SevenNet-l3i5 (machine-learned potential) gives Co₃Ni₃Sn₄Te₃S (No. 8) a bulk modulus of 53 GPa. vdW-DF2 predicts that an O atom occupying a N lattice site (O_{N}) (site 4 of 4) in scandium aluminum nitride ScAl₅N₆ (No. 146) (1/12 substitution) has a total spin magnetic moment of the cell of 0.905 μ_B and a largest local spin magnetic moment μ_spin of 0.195 μ_B. PET-OMat-S (machine-learned potential) gives Ti₂ZrCN₂ (No. 156) a bulk modulus of 248 GPa. PBE gives a Si atom occupying a Bi lattice site (Si_{Bi}) (site 2 of 2) in bismuth ruthenium iron oxide Bi₂RuFeO₆ (No. 146) (1/6 substitution) (remark: not the ground state; doubtful) a DOS within ~0.4 eV of E_F of 0.607 states/eV per atom, a spin polarization near the Fermi level of -1.88 %, a total spin magnetic moment of the cell of 11.07 μ_B and a largest local spin magnetic moment μ_spin of 3.437 μ_B. r2SCAN gives K2LaScNb4O12 (I4/mmm) a volumetric mass density of 5.333 g/cm³, an average distance from each atom to its closest neighbor of 2.156 Å, a lattice parameter a of 5.686 Å, a lattice constant c of 15.90 Å, a mean interatomic distance between lanthanum and its 12 nearest neighbouring atoms of 2.761 Å and a mean interatomic distance between scandium and its 12 nearest neighbouring atoms of 2.745 Å. r2SCAN predicts that a Pt atom occupying a Co lattice site (Pt_{Co}) in barium cobalt oxide Ba₂CoO₄ (No. 62) (1/4 substitution) (remark: not the ground state) has a lattice parameter a of 7.700 Å, a unit cell dimension b of 5.923 Å, a lattice constant c of 10.51 Å, an average distance from the impurity site to the 4 nearest atoms of 1.929 Å and an atomic volume change ΔΩ/Ω_0 of 1.817 %. PBE+D3(BJ) predicts that the (010) facet of alpha-Ga (11.6 Å thick) has an E_vac − E_F of 4.35 eV. Experimentally, Ga (Cmce) has a work function of 4.19 eV. PBEsol gives the europium boride EuB₆ (No. 221) a lattice parameter a of 4.127 Å. Experiment gives it a = 4.178 Å (CaB6 type, 300 K).